DFT results

* beta-Si3N4, B atom occupying a Si lattice site (B_Si), charge 0, spin 1/2, about Cs symmetry, nucleus: Si with 4 N at 1.73 to 1.75 Å, 4.13 Å from the atom with the most spin, mean of 2 alike: PBEsol on HSE06 geometries (remark: the isotropic part lacks core polarization) isotropic ²⁹Si hyperfine coupling a 2.01 MHz, axial ²⁹Si hyperfine coupling b (A∥ = a + 2b) -0.14 MHz
* 4H-SiC, Ti atom occupying a Si lattice site (Ti_Si), 4H polytype, charge -1, spin 1/2, on the quasi-cubic site of Si, about C1 symmetry, nucleus: Si with 4 C at 1.83 to 1.90 Å, 3.13 Å from the atom with the most spin: PBEsol on HSE06 geometries (remark: not fully relaxed; sensitive to the k-mesh; rough, as it's sensitive to the k-mesh; the isotropic part lacks core polarization) isotropic ²⁹Si hyperfine coupling a -35.4 MHz, axial ²⁹Si hyperfine coupling b (A∥ = a + 2b) -0.87 MHz
* alpha-quartz SiO2, complex of a F atom occupying an O lattice site and a F atom occupying an O lattice site (F_O–F_O), charge +1, spin 1/2, about C1 symmetry, nucleus: Si with 2 O at 1.58 Å and 2 F at 1.59 to 1.86 Å, 2.84 Å from the atom with the most spin: HSE06 (remark: this charge is never the stable one; the isotropic part lacks core polarization) isotropic ²⁹Si hyperfine coupling a -139 MHz, axial ²⁹Si hyperfine coupling b (A∥ = a + 2b) -14.2 MHz
* Si-I, complex of a substitutional Ga dopant and a vacancy (Ga_Si–V_Si), charge 0, spin 1/2, about Cs symmetry, nucleus: Si with 4 Si at 2.36 Å, 5.91 Å from the atom with the most spin, mean of 2 alike: HSE06 (remark: the isotropic part lacks core polarization) isotropic ²⁹Si hyperfine coupling a -11.1 MHz, axial ²⁹Si hyperfine coupling b (A∥ = a + 2b) -1.96 MHz
* zinc-blende SiGe in F-43m, #216, Fe interstitial (Fe_i), an ordered alloy, charge 0, spin 1, about Td symmetry, nucleus: Si with 4 Ge at 2.40 Å, 8.2 Å from the atom with the most spin, mean of 24 alike: PBEsol on HSE06 geometries (remark: the isotropic part lacks core polarization) isotropic ²⁹Si hyperfine coupling a 1.10 MHz, axial ²⁹Si hyperfine coupling b (A∥ = a + 2b) -0.10 MHz
* sinoite (Si2N2O), O vacancy (V_O), charge -1, spin 1/2, about C1 symmetry, nucleus: Si with 1 O at 1.64 Å and 3 N at 1.72 to 1.74 Å, 3.18 Å from the atom with the most spin: HSE06 (remark: the isotropic part lacks core polarization) isotropic ²⁹Si hyperfine coupling a -60.5 MHz, axial ²⁹Si hyperfine coupling b (A∥ = a + 2b) -2.17 MHz